Simulation summary

Task: estimate the optB88-vdW result for Sc2Ge2Se5 (space group P-3m1, no. 164).
Answer: calculated band gap E_g 1.0 eV

Q: What does DFT-LDA give for InVSe4 (space group P21/c) (spins alternating (001) planes)?
A: The magnetic moment per atom is 0.0 μB per atom.

Task: estimate the DFT-LDA result for KTiPBr (space group R3m).
Answer: magnetic moment per atom 0.2 μB per atom

Task: estimate the DFT (r2SCAN) result for Ni2NH (space group P-4m2) (at 8 GPa).
Answer: average electron speed at the Fermi level 1.806 10⁵ m/s

Q: What does PW91 give for Ga5P3As2 (space group R3m, no. 160) (+2.4% (0001) biaxial strain, out-of-plane dimension fixed)?
A: The electron effective mass is 0.04 mₑ.

Q: What does DFT (PBE) give for VNb3O8 (space group P2/m, no. 10) (-1.5% biaxial strain parallel to (001))?
A: The density of electronic states g(E) within roughly 0.4 eV on either side of the Fermi level is 0.469 states/eV per atom, the spin polarization near the Fermi level is 34.19 %, the maximum site-projected spin moment is 1.774 μB, the ΔE vs. the undeformed cell is 4.092 meV/atom and the half-trace of the in-plane stress tensor (compression negative) is -3.596 GPa.

Task: estimate the DFT (PBEsol) result for SnHfPb2O6 (space group P4/m, no. 83) (-2.25% biaxial strain parallel to (001)).
Answer: out-of-plane strain normal to (001) 1.760 %

Task: estimate the DFT (PBEsol) result for In3ScN4 (space group P3m1, no. 156).
Answer: a 3.535 Å, lattice constant c 11.20 Å, density 6.104 g/cm^3 and average nearest-neighbor distance 2.131 Å

Task: estimate the DFT (PBE) result for Nb2Se5 (space group I4/mmm, no. 139).
Answer: volume per atom 40 Å3/atom

Q: What does DFT (r2SCAN) give for eta2-CuAl (space group C2/m, no. 12) (+3% biaxial strain parallel to (001)) (remark: doubtful)?
A: The ΔE vs. the undeformed cell is 17.15 meV/atom.

Q: What does DFT (PBEsol) give for HfCrCuSe4 (space group P2/m, no. 10) (-2% axial strain in the [001] direction)?
A: The magnetic moment per atom is 0.4 μB per atom.

Q: What does DFT (PBE) give for Sn2PbSrO6 (space group I-42m, no. 121) (-1% axial strain in the [001] direction)?
A: The ΔE vs. the undeformed cell is 0.834 meV/atom and the axial stress under uniaxial loading (tensile positive) is -2.016 GPa.

Q: What does rSCAN give for Ir5Ru (space group C2/m, no. 12)?
A: The density of electronic states g(E) within roughly 0.2 eV on either side of the Fermi level is 0.834 states/eV per atom.

Task: estimate the DFT (PBE) result for LuAl3O6 (space group R-3).
Answer: electron effective mass 0.39 mₑ

Q: What does DFT (PBE) give for β-MoSi2 (space group P6222)?
A: The heat of formation is -0.5 eV per atom.
When MoSi2 (tetragonal, I4/mmm) is measured, the formation enthalpy is -131.9 kJ/mol.

Q: What does DFT (PBEsol) give for a nanosheet of MoSSe (remark: without LO-TO splitting)?
A: The highest phonon wavenumber at q = 0 (without LO–TO splitting) is 428 cm⁻¹.

Task: estimate the PET-MAD-S 1.6 (machine-learned potential) result for TaZrSi4 (space group F222, no. 22) (+2% axial strain in the [001] direction).
Answer: ΔE vs. the undeformed cell 5.071 meV/atom and axial stress under uniaxial loading (tensile positive) 5.274 GPa

Task: estimate the WC result for GaAlN2 (space group P4/mmm) (+0.8% biaxial strain in the (001) plane).
Answer: ΔE vs. the undeformed cell 1.262 meV/atom

Q: What does GLLB-SC give for B6N5P (space group R3)?
A: The hole effective mass (harmonic mean over directions) is 1.185 mₑ.

Task: estimate the DFT (PBE) result for SiSn (space group Fm-3m) (-1.5% biaxial strain in the (001) plane).
Answer: density 5.552 g/cm^3, average nearest-neighbor distance 2.784 Å, shortest Si–neighbor distance in the first coordination shell 2.784 Å, longest Si–X distance (X = first-shell neighbor) 2.832 Å and out-of-plane strain normal to (001) 0.182 %

Q: What does optB88-vdW give for Mg2CuGeO4 (space group Cm)?
A: The calculated band gap E_g is 0.0 eV.

Task: estimate the DFT (PBEsol) result for CuIn2GeO6 (space group P-6m2) (-1.2% biaxial strain in the (0001) plane).
Answer: magnetic moment per atom 0.1 μB per atom

Q: What does DFT (r2SCAN) give for ScRbPBr (space group R3m, no. 160)?
A: The calculated direct band gap is 2.457 eV.

Q: What does DFT (PBEsol) give for ZrCu (space group Pm-3m, no. 221) (uniaxially strained by +1% along [110], zero transverse strain)?
A: The density of electronic states g(E) within roughly 0.2 eV on either side of the Fermi level is 1.358 states/eV per atom, the average electron speed at the Fermi level is 3.026 10⁵ m/s, the ΔE vs. the undeformed cell is 0.831 meV/atom and the axial stress under uniaxial loading (tensile positive) is 1.737 GPa.

Task: estimate the SevenNet-0 (machine-learned potential) result for Zn3V (space group Pm-3m, no. 221).
Answer: minimum optical phonon frequency ω_min at the Γ point (imaginary modes negative) 144.2 cm⁻¹

Task: estimate the DFT (r2SCAN) result for hexagonal Ta5Si3 (space group P6_3/mcm, no. 193) (remark: doubtful: the average over energy may be far from the value at the Fermi level itself, and can even change the other way).
Answer: density of electronic states g(E) within roughly 0.4 eV on either side of the Fermi level 0.580 states/eV per atom

Q: What does DFT (PBE) give for ScNb3Al12 (space group P4mm) (on the lattice of ScHf3Al12)?
A: The calculated band gap E_g is 0.0 eV.

Q: What does GFN1-xTB (tight binding) give for Zr2TiHfS8 (space group C222, no. 21) (+3% (100) biaxial strain, out-of-plane dimension fixed) (remark: doubtful)?
A: The hole effective mass (harmonic mean over directions) is 0.733 mₑ.

Task: estimate the DFT (PBEsol) result for Al9ZnMnMo (space group P-6m2, no. 187).
Answer: magnetic moment per atom 0.1 μB per atom

Q: What does DFT (PBE) give for Ge5SiN8 (space group R-3m, no. 166)?
A: The electron effective mass is 0.40 mₑ.

Task: estimate the DFT (PBE) result for GdCo2Ge2 (space group I4/mmm).
Answer: density of electronic states g(E) within roughly 0.2 eV on either side of the Fermi level 0.737 states/eV per atom, spin polarization near the Fermi level 8.14 % and maximum site-projected spin moment 6.788 μB

Task: estimate the DFT (PBE) result for HgCdSTe (space group P4/mmm, no. 123) (4.5 GPa).
Answer: density of electronic states g(E) within roughly 0.2 eV on either side of the Fermi level 0.281 states/eV per atom and average electron speed at the Fermi level 7.353 10⁵ m/s